Computed values

Dy<sub>5</sub>BS<sub>4</sub> (#87) was studied in PBEsol, where its f-electron excitation energy to the unoccupied bands in the Hubbard-I approximation equals 4.6 eV.